First-principles data

Compound; Symmetry; Case; Method; Remark; Result
antiferrodistortive SrTiO3; -; Al_{Ti}-H_{i}, charge +1, spin 1/2, about C1 symmetry, nucleus: O with 1 Al at 1.89 Å, 1 Ti at 2.17 Å and 2 Sr at 2.67 to 2.81 Å, with the most spin; r2SCAN on HSE06 geometries; "some of the distortion may be the host's own; in a test radical the isotropic part was over 25% off the all-electron value"; "isotropic ¹⁷O hyperfine coupling a -66.9 MHz; axial ¹⁷O hyperfine coupling b (A∥ = a + 2b) -72.4 MHz"
rhombohedral LaAlO3; -; Ca_{La}-Ca_{La}, lowest-energy configuration for each charge state; HSEsol; not checked against measurements; transition level above valence band (0/-1) 0.74 eV
amorphous In-Zn mixed oxide with a molar In-to-Zn ratio of 5:1; -; "O atom (bonded to 2 In and 1 Zn; 3.98 Å from the defect) at interstitial H (charge -1; as H on metal; nearest metals In at 1.9 Å, In at 2.0 Å, In at 2.9 Å, Zn at 3.1 Å and Zn at 3.4 Å)"; r2SCAN meta-GGA; "such values missed their lab check; a learned potential made the glass; usually not the lowest form at this charge"; "quadrupole coupling C_Q of ¹⁷O 2.83 MHz; field-gradient asymmetry η 0.77"
amorphous Al2O3 on an amorphous InGaZn4O7 substrate; -; "Zn atom (bonded to 3 O at 1.91 to 1.97 Å and 1 F at 2.07 Å; bonded to the added F; 1.5 Å into the amorphous InGaZn4O7 from the interface) at an O vacancy with added F (charge +1; 0.3 Å into the amorphous Al2O3 from the interface) in a stack"; HSE06 ΔSCF; "atoms' shifts narrowly missed their lab check; one small model of the interface"; core-level Zn 2p binding-energy shift (relative to the same atom without the defect) 0.53 eV
HfO2:(Al,P) in the polar Pca2₁ phase, on 3.12% and 3.12% of cation sites respectively; -; stress-free, Hf30AlPO64 SQS supercell, one configuration; r2SCAN+rVV10; a more distorted form of the stress-free polar phase is lower; "mean static permittivity (at fixed strain) 21.9; static permittivity along the long axis a (at fixed strain) 18.6; static permittivity along b (at fixed strain) 23.2; static permittivity along the polar axis c (at fixed strain) 24.0"
bixbyite In2O3; Ia-3; Hf on In's site next to Mg on In's site, charge +1, spin 1/2, on the In site with 6 O at a mean 2.18 Å and the In site with 6 O at a mean 2.19 Å, about C1 symmetry, nucleus: O with 1 Mg at 2.18 Å and 2 In at 2.19 to 2.29 Å, with the most spin; r2SCAN on HSE06 geometries; -; "quadrupole coupling eQVzz/h of ¹⁷O -11.3 MHz; net spin on the atom (in its Voronoi cell) 0.661 electrons"
bilayer of α-In2Se3-type Al2Te3 (fourfold side up) on α-In2Se3-type Al2Te3 (fourfold side down) in AbBcA CaBbC stacking; -; stacking sequence read from the bottom up, capital letters denote anions; DFT-LDA; not checked against measurements; "valence band maximum relative to the vacuum above -4.331 eV; conduction band minimum relative to the vacuum above -3.758 eV"
supported In_5 cluster on 1L SnS2 (1T polytype); -; non-reacted adsorption configuration; r2SCAN+rVV10; this method missed its lab check; energy of the heaped or upright form less the flat-lying form -0.04 eV
amorphous 1:3:6 indium-gallium-zinc oxide; -; O atom (bonded to 1 In, 1 Ga and 2 Zn at 1.90 to 2.28 Å), no defects, quench #5; HSE06 on r2SCAN geometries; "such values missed their lab check; a learned potential made the glass"; quadrupole coupling C_Q of ¹⁷O -2.07 MHz
amorphous phase of WO3; -; reaction W-O + H2O → W-OH + H-O of one molecule with one W-O bond, 1.69 Å W–O, a typical choice, attacked W with 5 O around it, leaving O with 1 W around it; transition-state theory on r2SCAN+rVV10; "not checked against measurements; a learned potential made the glass; its cells are open ones, with large voids; the search is unsure in glasses with a metal; the attacked bond doesn't fully break; no tunnelling or back reaction"; "log10 of the rate constant in s⁻¹ (once the molecule is beside the bond, 400 °C) 6.2; log10 of the rate per bond in s⁻¹ (in equilibrium with the gas at 1 bar, 400 °C) 2.9; log10 of the rate constant in s⁻¹ (once the molecule is beside the bond, 900 °C) 9.0; log10 of the rate per bond in s⁻¹ (in equilibrium with the gas at 1 bar, 900 °C) 4.0"
sapphire (Al2O3); -; Zn_{Al}-Vac_{Al}, lowest-energy configuration for each charge state; DD-r2SCAN; "the pair may not be bound; its two charges lie on unlike sites or axes; not checked against measurements"; "transition level above valence band (-2/-3) 3.04 eV; pressure coefficient of the transition level's height above the valence band (-2/-3) 12 meV/GPa; pressure coefficient of the transition level's depth below the conduction band (-2/-3) 38 meV/GPa"
molybdenum silicide MoSi2; I4/mmm, tetragonal; free-standing (101) slab, 0.59 nm thick,, 6 atomic planes, both sides ending in Si 0.99 Å above the adjacent Mo plane as cut, ordered N overlayer adsorbed on the upper side at 7.4 atoms nm⁻², current in the [010] direction at 300 K; PBEsol on rescaled r2SCAN geometries; "not checked against measurements; partly reconstructed from the ideal cut; functionals differ widely on its moments"; "ballistic conductance per width 4.33 G₀/nm; ballistic conductance per cross-sectional area 0.567 ×10¹⁵ S/m²; ratio to the bulk's ballistic conductance per area 4.82; ratio to the bulk's conductivity (at the same constant relaxation time) 2.88; ratio to the clean film's ballistic conductance (along the same crystal direction) 0.844"
LaCl3 (10-10) surface; -; reaction La* + 3 Cl* + PEt3(g) → La vacancy + LaCl3(PEt3)(g) at a top La atom (originally bonded to 8 Cl), 1.96 nm² supercell; rev-vdW-DF2//r2SCAN+rVV10; not checked against measurements; overall reaction energy per atom removed 3.23 eV
near-interface P vacancy, Al2O3 on In-terminated (001) InP; -; site 2.0 Å inside InP from interface 1, where the upper (001) face of InP, terminated by cations, meets Al2O3, with 4 In nearest neighbours; HSE06 hybrid DFT; one site in one model; "net spin moment (charge state +1) 0.00 μB; shortest distance across the vacancy, In-In (charge state +1) 2.87 Å"
single Cl adatom on 1L-WS2; -; -; r2SCAN+rVV10; not checked against measurements; adsorption energy from the free atom (negative if bound) -0.811 eV
Ta-site Zn in amorphous Ni50Ta50; -; averaged over sites; RPBE on r2SCAN geometries; "not checked against measurements; a learned potential made the glass; only 2 sites gave a value; sites were chosen for an easy hop of the host's atom"; "binding energy to a neighbouring Ta vacancy (positive if they attract) -0.02 eV; barrier to hop into a neighbouring Ta vacancy 0.20 eV"
zirconium boride ZrB2; P6/mmm, hexagonal; Y diffusing by the vacancy mechanism, substitutional on the Zr site, paired with V_Zr; RPBE on r2SCAN geometries; "not checked against measurements; may not be converged with the cell's size"; solute-vacancy binding energy (positive if they attract) -0.15 eV
Ni3Si; Pm-3m; dissolved Na, rich limits set by the pure elements or spontaneous vacancies, ignoring other compounds; optB86b-vdW on r2SCAN geometries; "the same calculation in r2SCAN missed its lab check; this route is in doubt"; "equilibrium activation energy of diffusion by Ni vacancies, from its most stable site (Ni-rich) 3.06 eV; equilibrium activation energy of diffusion by Ni vacancies, from its most stable site (Si-rich) 1.67 eV"
amorphous In-Zn mixed oxide with a molar In-to-Zn ratio of 2:1; -; "O atom (bonded to 2 In and 2 Zn; 3.12 Å from the defect) at interstitial H (charge -1; as H on metal; nearest metals Zn at 1.7 Å, In at 2.1 Å, In at 2.2 Å, In at 3.0 Å and In at 3.0 Å)"; r2SCAN meta-GGA; "not checked against measurements; a learned potential made the glass; usually not the lowest form at this charge; without the cell's charged background, about 0.2 eV higher per unit of positive charge; with the core hole its sign may differ"; "initial-state O 1s binding-energy shift (relative to its element's mean in the defect-free film) 0.31 eV; initial-state O 1s binding-energy shift (relative to the same atom without the defect) -0.07 eV"
a shorted capacitor of polar (Pca21) Hf0.5Zr0.5O2 (111) between Ru(0001) electrodes; -; 6 cation planes thick, ordered alloy, hcp Ru strained to fit the film, abrupt single-domain model, polarization counted from cubic fluorite, with Sn in place of all the outermost cations at its top interface, polarized toward the top interface, at the interface that the polarization points away from; r2SCAN+rVV10; not checked against measurements; "distance from the film's outermost cations to the electrode's first plane 2.89 Å; buckling of the electrode's first plane 0.15 Å; Bader charge of the nearer half of the electrode 1.37 e/nm²; mean Bader charge of the film's outermost O -1.24 e; greatest height of the film's O beyond its outermost cations 0.98 Å"
TS of the protolysis Mo(NH2)F5(g) + NH3(g) → Mo(NH2)2F4(g) + HF(g); -; via the spin-singlet route; ωB97X-D3(BJ); -; "H-F distance (forming bond) 1.00 Å; H-F Mayer bond order (forming bond) 0.75"
bilayer of PtSSe (S-Pt-Se from the bottom) on GaS sliding from AbbA BcA to AbbA CaB stacking; -; anion positions in capital letters, lowest plane first, strained to remove the lattice mismatch; optB86b-vdW; not checked against measurements; "lattice constant 3.608 Å; change in the electrostatic potential step (vacuum above minus below) 124.3 mV; switchable 2D polarization (half the magnitude of the change in the vertical dipole per area) 0.550 pC/m"
titanium silicide TiSi2; Fddd, orthorhombic; free-standing (111) slab, 1.24 nm thick,, a the shortest and c the longest lattice parameter, 20-atomic-layer film, Si-terminated top and bottom by a cut 0.28 Å above the next Si layer, N coverage of 4.4 atoms/nm² as an ordered layer on the top face, temperature 300 K, transport direction [1-10], partitioned by atomic-sphere projection; r2SCAN meta-GGA; -; "share of the ballistic conductance (layer 6 from the top, Si) 1.6 %; share of the ballistic conductance (layer 7 from the top, Si) 1.1 %; share of the ballistic conductance (layer 8 from the top, Si) 1.5 %; share of the ballistic conductance (layer 9 from the top, Si) 1.3 %; share of the ballistic conductance (layer 10 from the top, Ti) 10.2 %; share of the ballistic conductance (layer 11 from the top, Ti) 10.8 %"
H interstitial defect near the Al2SiO5–GaN(0001) interface; -; 2.5 Å into the amorphous Al2SiO5 from interface 1, the Ga face, (0001), of GaN against Al2SiO5, bonded to 1 O at charge +1, bonded to 1 Al + 1 Si at charge -1; HISS; "one site in one model; a metastable level in HSE06; includes a wider rearrangement of the stack; the same calculation in HSE06 missed its lab check"; transition level above valence band of GaN (0/-1) 1.74 eV